DFT results

Crystal; Symmetry; Method; Result
Ba3MgGe2O8; P-3; r²SCAN; "electron mass m* in the basal (ab) plane 0.41 m₀; electron effective mass me* along the c direction 0.42 m₀"
Sn(BF4)I; C2/m; r²SCAN+rVV10; "electron effective mass me* along the c direction 1.1 m₀; me*[010] 1.2 m₀; effective mass of electrons normal to the (100) plane 1.8 m₀"
CaHf(PO4)2; C2/m; r²SCAN; "me*[010] 1.0 m₀; me* at 7° from c 1.7 m₀; mn* at 7° to the bc-plane normal 2.5 m₀"
monoclinic ZnNpF6·3H2O; C2/c, No. 15; r²SCAN; me* at 2° from c 34 m₀
monoclinic SnCs2AsH; P21/m, No. 11; r²SCAN+rVV10; "me*[010] 0.13 m₀; me* at 11° from c 0.58 m₀; mn* at 11° to the bc-plane normal 0.92 m₀"
orthorhombic ordered Cs0.4Na0.6Cl; Immm, No. 71; r²SCAN+rVV10; "effective electron mass in the a direction 0.51 m₀; me*[010] 0.54 m₀; electron effective mass me* along the c direction 0.79 m₀"
monoclinic GdSbO4; P21/c, No. 14; r²SCAN; "me*[010] 0.48 m₀; me* (4° from c*) 0.55 m₀; me* at 4° from a 0.67 m₀"
trigonal NiMgNaIO6; P312, No. 149; r²SCAN; "electron mass m* in the basal (ab) plane 0.66 m₀; electron effective mass me* along the c direction 0.46 m₀"
MnSc3O7; P21; r²SCAN+U; "me*[010] 16 m₀; mn* at 15° to the bc-plane normal 19 m₀; me* at 15° from c 40 m₀"
Pr2GaSbO7; Imma; r²SCAN; "effective electron mass in the a direction 0.34 m₀; electron effective mass me* along the c direction 0.37 m₀; me*[010] 0.38 m₀"
trigonal PtLaI; P-3m1, No. 164; r²SCAN+rVV10; "electron mass m* in the basal (ab) plane 2.3 m₀; electron effective mass me* along the c direction 7.8 m₀"
triclinic Al4Mn3La12Se28; P1, No. 1; r²SCAN+rVV10; "electron effective mass m* along a direction tilted 9° from the reciprocal axis b* 4.5 m₀; me* at 3° from a 8.0 m₀; me* (12° from c*) 12 m₀"